Q: What does mBEEF give for HfSnSe2Te2 in C2/m, no. 12 (biaxially strained by +2% in the (100) plane, cell otherwise fixed)?
A: The density of states within about 0.2 eV of the Fermi level is 0.439 states/eV per atom.

Task: estimate the PBEsol result for ordered Mg2PdSn0.5Ge0.5 in P-6m2, no. 187.
Answer: density of states within about 0.2 eV of the Fermi level 0.248 states/eV per atom, shear modulus (Hill average) 38.15 GPa, Young's modulus (Hill average) 98.89 GPa, elastic constant C11 159.6 GPa, elastic constant C12 93.70 GPa and elastic constant C13 26.43 GPa

Task: estimate the HSE06 result for Sr2Ir3Rh in R-3m.
Answer: density of states within about 0.2 eV of the Fermi level 0.599 states/eV per atom

Task: estimate the HSE06 result for PdCuPO in P4/nmm, no. 129.
Answer: density of states within about 0.2 eV of the Fermi level 0.405 states/eV per atom

Task: estimate the HSE03 result for the Ni-Al compound NiAl2 in P-62m, no. 189 (same cell size and shape as IrAl2).
Answer: density of states within about 0.2 eV of the Fermi level 0.323 states/eV per atom

Q: What does HSE06 give for the zirconium nickel antimonide ZrNiSb in P63mc, no. 186 (same cell size and shape as TiNiSb)?
A: The density of states within about 0.2 eV of the Fermi level is 0.245 states/eV per atom.

Task: estimate the MS-B86bl result for CoSi (cobalt monosilicide) in C2/m, no. 12.
Answer: density of states within about 0.2 eV of the Fermi level 0.386 states/eV per atom and mean Fermi velocity 2.293 10⁵ m/s

Task: estimate the LDA result for ordered BaCdZn0.5Hg0.5Au2 in C222, no. 21 (remark: doubtful).
Answer: density of states within about 0.2 eV of the Fermi level 0.476 states/eV per atom

Task: estimate the vdW-DF3-opt1 result for BaZnGa in P-6m2.
Answer: density of states within about 0.2 eV of the Fermi level 0.933 states/eV per atom and mean Fermi velocity 3.547 10⁵ m/s

Task: estimate the PBEsol result for the Nb-Ag-Co compound NbAgCo4 in F-43m, no. 216 (same cell size and shape as NbAgCu4).
Answer: density of states within about 0.2 eV of the Fermi level 1.476 states/eV per atom, spin polarisation near the Fermi level -61.06 % and largest spin moment on one atom 1.193 μB

Q: What does optB86b-vdW give for Hg2BC2 in I4/mmm?
A: The density of states within about 0.2 eV of the Fermi level is 0.237 states/eV per atom.

Q: What does PBEsol give for the scandium oxide Sc3O in P63/mcm, no. 193 (remark: doubtful: the average over energy may be far from the value at the Fermi level itself, and can even change the other way)?
A: The density of states within about 0.2 eV of the Fermi level is 1.014 states/eV per atom.